Computed values

Crystal & Space group & Case & Functional & Result \\
\hline
orthorhombic ZnPdYLa & Amm2, No. 38 & - & HSE06 & mean density of states in a window of roughly ±0.2 eV centred on EF 0.793 states/eV per atom; Fermi velocity averaged over the Fermi surface 3.291 10⁵ m/s \\
rhombohedral Mo2VTa2 & R-3m, No. 166 & - & r²SCAN+SOC & mean density of states in a window of roughly ±0.2 eV centred on EF 0.849 states/eV per atom \\
monoclinic PdNiCo2Zr2 & C2/m, No. 12 & - & MGGAC & mean density of states in a window of roughly ±0.2 eV centred on EF 1.065 states/eV per atom \\
tetragonal CuTi3 & I4/mmm, No. 139 & - & r2SCAN & mean density of states in a window of roughly ±0.2 eV centred on EF 1.384 states/eV per atom; Fermi velocity averaged over the Fermi surface 1.909 10⁵ m/s; intraband plasma frequency ωp (isotropic average) 3.770 eV; free-carrier plasma energy in the ab plane 4.080 eV; bare c-axis plasma frequency ωp,c 3.058 eV; product of resistivity and electron mean free path, averaged over directions 9.130 10⁻¹⁶ Ω m² \\
IrAgZn4Si2 & P-6m2 & on the lattice of IrRhZn4Si2 & vdW-DF-cx & mean density of states in a window of roughly ±0.2 eV centred on EF 0.252 states/eV per atom \\
orthorhombic AlGaZnSc & Pmmm, No. 47 & - & PBEsol & mean density of states in a window of roughly ±0.2 eV centred on EF 0.302 states/eV per atom; Fermi velocity averaged over the Fermi surface 7.552 10⁵ m/s; G_VRH 68.95 GPa; Hill-averaged Young's modulus 165.2 GPa; intraband plasma frequency ωp (isotropic average) 5.508 eV; product of resistivity and electron mean free path, averaged over directions 13.69 10⁻¹⁶ Ω m² \\
tetragonal Ru3Mo2 & I4/mmm, No. 139 & - & AM05 & mean density of states in a window of roughly ±0.2 eV centred on EF 1.204 states/eV per atom \\
trigonal Sn2LaGe2 & P-3m1, No. 164 & on the lattice of LaGa2Ge2 & HSE06 & mean density of states in a window of roughly ±0.2 eV centred on EF 0.440 states/eV per atom \\
tetragonal Ga2NbMg & P4/mmm, No. 123 & on the lattice of MgZrGa2 & r2SCAN & mean density of states in a window of roughly ±0.2 eV centred on EF 0.493 states/eV per atom; Fermi velocity averaged over the Fermi surface 5.753 10⁵ m/s \\
orthorhombic Al3AgNi2 & Cmmm, No. 65 & - & GAM & mean density of states in a window of roughly ±0.2 eV centred on EF 0.318 states/eV per atom \\
tetragonal Zn3La2Sc & P4/mmm, No. 123 & - & r²SCAN+SOC & mean density of states in a window of roughly ±0.2 eV centred on EF 0.963 states/eV per atom \\
rhombohedral Mn3Nb2Si & R-3m, No. 166 & - & LDA & mean density of states in a window of roughly ±0.2 eV centred on EF 1.193 states/eV per atom; spin polarization P close to the Fermi level 44.55 %; highest spin magnetic moment among all atomic sites 0.873 μ_B \\
monoclinic PtSeTe & C2/m, No. 12 & - & r²SCAN+SOC & mean density of states in a window of roughly ±0.2 eV centred on EF 0.344 states/eV per atom \\
rhombohedral SnCdAsSb & R3m, No. 160 & +3% uniaxial strain along [0001] & rSCAN & mean density of states in a window of roughly ±0.2 eV centred on EF 0.050 states/eV per atom; E_strain 5.413 meV atom⁻¹; uniaxial stress (tension positive) 1.853 GPa \\
tetragonal AuV8 & I4/mmm, No. 139 & -2% biaxial strain in the (001) plane & HSE06 & mean density of states in a window of roughly ±0.2 eV centred on EF 0.682 states/eV per atom; E_strain 10.19 meV atom⁻¹; average in-plane stress (σxx + σyy)/2 (tensile > 0) -6.194 GPa \\
orthorhombic PtNO2F6 & Cmmm, No. 65 & - & r²SCAN+D3(BJ) & mean density of states in a window of roughly ±0.2 eV centred on EF 0.540 states/eV per atom; spin polarization P close to the Fermi level -93.69 %; highest spin magnetic moment among all atomic sites 0.424 μ_B \\
cubic Ni2ZrMg & Fm-3m, No. 225 & - & PBEsol+SOC & mean density of states in a window of roughly ±0.2 eV centred on EF 0.715 states/eV per atom; Fermi velocity averaged over the Fermi surface 4.493 10⁵ m/s \\
Ti4TaV3Mn2 & Amm2 & - & BEEF-vdW & mean density of states in a window of roughly ±0.2 eV centred on EF 1.555 states/eV per atom \\
Zr2TiCu & P4/mmm & - & r²SCAN+rVV10 & mean density of states in a window of roughly ±0.2 eV centred on EF 0.740 states/eV per atom; Fermi velocity averaged over the Fermi surface 3.010 10⁵ m/s \\
tetragonal CuO (cupric oxide) & P42/mmc, No. 131 & - & PBEsol & mean density of states in a window of roughly ±0.2 eV centred on EF 0.546 states/eV per atom; Fermi velocity averaged over the Fermi surface 3.053 10⁵ m/s; intraband plasma frequency ωp (isotropic average) 3.703 eV; free-carrier plasma energy in the ab plane 3.116 eV; bare c-axis plasma frequency ωp,c 4.658 eV; product of resistivity and electron mean free path, averaged over directions 11.90 10⁻¹⁶ Ω m² \\
orthorhombic MoW2Ta3 & Cmm2, No. 35 & - & HISS & mean density of states in a window of roughly ±0.2 eV centred on EF 0.598 states/eV per atom \\
hexagonal Rh5Ni & P-6m2, No. 187 & - & r2SCAN & mean density of states in a window of roughly ±0.2 eV centred on EF 1.499 states/eV per atom; spin polarization P close to the Fermi level 1.38 %; highest spin magnetic moment among all atomic sites 0.979 μ_B; intraband plasma frequency ωp (isotropic average) 6.421 eV; free-carrier plasma energy in the ab plane 6.958 eV; bare c-axis plasma frequency ωp,c 5.185 eV \\
rhombohedral YSr2 & R-3m, No. 166 & - & HISS & mean density of states in a window of roughly ±0.2 eV centred on EF 1.668 states/eV per atom; Fermi velocity averaged over the Fermi surface 2.330 10⁵ m/s \\
monoclinic ordered Hf0.5Ti0.5SeTe & Pm, No. 6 & +0.5% biaxial strain in the (100) plane & rVV10 & mean density of states in a window of roughly ±0.2 eV centred on EF 0.356 states/eV per atom; E_strain 0.336 meV atom⁻¹; average in-plane stress (σxx + σyy)/2 (tensile > 0) 0.480 GPa \\
tetragonal Ga2MgSc3 & P4/mmm, No. 123 & on the lattice of Sc3ZnGa2 & rVV10 & mean density of states in a window of roughly ±0.2 eV centred on EF 0.630 states/eV per atom \\
orthorhombic NbC (niobium carbide) & Cmcm, No. 63 & - & vdW-DF3-opt2 & mean density of states in a window of roughly ±0.2 eV centred on EF 0.368 states/eV per atom; Fermi velocity averaged over the Fermi surface 5.427 10⁵ m/s \\
PtNiGe2Si2 & R-3m & +2.4% uniaxial strain along [0001], other dimensions held & optPBE-vdW & mean density of states in a window of roughly ±0.2 eV centred on EF 0.352 states/eV per atom \\
tetragonal Ga2AlGe & P4/mmm, No. 123 & - & WC & mean density of states in a window of roughly ±0.2 eV centred on EF 0.375 states/eV per atom \\
orthorhombic ordered LaTa0.5Nb1.5Co2 & C222, No. 21 & - & PBEsol & mean density of states in a window of roughly ±0.2 eV centred on EF 0.650 states/eV per atom; G_VRH 49.72 GPa; Hill-averaged Young's modulus 131.8 GPa; Poisson's ratio νH in the Hill approximation 0.325; longitudinal sound velocity vl (polycrystalline) 4.645 km s⁻¹; shear sound speed (polycrystalline) 2.365 km s⁻¹ \\
tetragonal ZnPt5Se & P4/mmm, No. 123 & - & AM05 & mean density of states in a window of roughly ±0.2 eV centred on EF 0.375 states/eV per atom \\
tetragonal Pt2MgSi & I4/mmm, No. 139 & - & AM05+SOC & mean density of states in a window of roughly ±0.2 eV centred on EF 0.693 states/eV per atom; Fermi velocity averaged over the Fermi surface 3.938 10⁵ m/s \\
tetragonal CsN2 & I4/mmm, No. 139 & on the lattice of CsO2 & r²SCAN+SOC & mean density of states in a window of roughly ±0.2 eV centred on EF 0.577 states/eV per atom; Fermi velocity averaged over the Fermi surface 4.209 10⁵ m/s \\